| compound | system | theory | remark | result |
|---|---|---|---|---|
| InGaZnO₄ quenched into the amorphous state at 270 K ps⁻¹ | O atom (of a hydroxyl; neighbours Ga at 1.85 Å (which has 4 O), Zn at 2.00 Å (4 O); H at 0.974 Å; 0.97 Å from the defect) at interstitial H (charge +1; as a hydroxyl; nearest metals Ga at 2.4 Å, Zn at 2.5 Å, Ga at 3.2 Å, Ga at 3.3 Å and In at 3.4 Å), 1 eV smearing, energy calibration from the experimental ZnO peak position | r2SCAN with half a core hole | not checked against measurements; a learned potential made the glass | O K-edge XAS cross section at the maximum of the sole peak 1.50 Mb |
| Ge(111), with one H on each top Ge atom | etch step (*Ge)3GeCl + HCl(g) → (*Ge)2GeCl2 + *GeH (HCl breaking the Ge-Ge back bond), 1.25 nm² cell | transition-state theory on HSE06-D3(BJ)//r2SCAN+rVV10 with a ωB97M-V cluster correction | r2SCAN+rVV10 missed its lab check on barriers | base-10 logarithm of the reaction rate in s⁻¹ per unoccupied site, starting from the gaseous reactant at 1 Torr and 25 °C -31.5; base-10 logarithm of the reaction rate in s⁻¹ per unoccupied site, starting from the gaseous reactant at 1 Torr and 250 °C -16.7; base-10 logarithm of the reaction rate in s⁻¹ per unoccupied site, starting from the gaseous reactant at 1 Torr and 600 °C -8.7; log10 of the elementary-step rate constant in s⁻¹ from the adsorbed state at T = 25 °C -25.5; log10 of the elementary-step rate constant in s⁻¹ from the adsorbed state at T = 250 °C -9.4 |
| gas-phase protolysis MoCp2Cl2 + CH3OH → Mo(CH3O)CpCl2 + CpH | - | ωB97M-V//ωB97X-D3(BJ) | this method missed its lab check on transition metals' reaction enthalpies | ΔH_rxn at 298 K 64.2 kJ/mol; free enthalpy of reaction ΔrG at 100 °C and 1 bar 48.0 kJ/mol; free enthalpy of reaction ΔrG at 200 °C and 1 bar 44.1 kJ/mol; free enthalpy of reaction ΔrG at 300 °C and 1 bar 40.4 kJ/mol; free enthalpy of reaction ΔrG at 400 °C and 1 bar 36.8 kJ/mol |
| Sb monomer on Al(100) | - | DFT (PBEsol) | not checked against measurements | adatom binding energy relative to the free atom (negative = bound) -3.965 eV |
| amorphous gallium zinc oxide with an atomic Ga:Zn ratio of 1:2 | O atom (bonded to 1 Ga and 2 Zn; 4.00 Å from the defect) at interstitial H (charge -1; as H on metal; nearest metals Zn at 1.6 Å, Zn at 1.7 Å, Zn at 2.0 Å, Zn at 2.7 Å and Zn at 3.4 Å) | r2SCAN meta-GGA | not checked against measurements; a learned potential made the glass; usually not the lowest form at this charge; without the cell's charged background, about 0.2 eV higher per unit of positive charge; with the core hole its sign may differ | initial-state ΔBE(O 1s) vs. the O mean in the defect-free film -0.62 eV; initial-state O 1s core-level shift (CLS) from the same atom's binding energy in the pristine structure -0.06 eV |
| amorphous indium zinc oxide with an atomic In:Zn ratio of 1:1 | O atom (bonded to 3 In and 1 Zn; 2.55 Å from the defect) at an O vacancy (charge 0; the missing O was bonded to 1 In and 2 Zn; nearest metals Zn at 1.7 Å, In at 1.8 Å, Zn at 2.3 Å, Zn at 3.4 Å and Zn at 3.5 Å) | r2SCAN meta-GGA | such values missed their lab check; a learned potential made the glass; the structure isn't a minimum in HSE06 | oxygen-17 quadrupolar coupling C_Q -3.59 MHz; EFG tensor asymmetry 0.53 |
| bare tetragonal SrTiO3(001), SrO-ended | ordered monolayer of the carboxylic acid C13H26O2 (R-COOH → RCOO* + H*, R = dodecyl, H* on a surface anion), 4.95 molecules per square nanometre, with 3 in the computational cell | rev-vdW-DF2 | includes a rearrangement of the surface | tail gauche bond count 0 per cell; average number of bonds to the surface 3.33 per molecule; avg. bond length, adsorbate O to substrate Sr 2.63 Å |
| bare NiSi(010), in the setting Pnma, whose b is the shortest axis | surface Ni atom (bonded to 5 Si, and to C and Ni of the adsorbate; 0.3 Å above the adsorbate-free surface's top heavy atom) beside intact adsorbed Ni(CO)4, coverage 0.89 per nm² | RPBE ΔSCF on r2SCAN+rVV10 geometries | its lab check passed, but had no case like this; the thin slab distorts; the surface is metastable, as it has a lower form; partly dissociated, with a bond stretched by over 18%; its calibration, in a metal, may not carry over; at best metastable, as a reacted form is lower | Ni 2p3/2 core-level binding energy (CLBE, Fermi-level reference, aligned to one measured peak) 853.36 eV |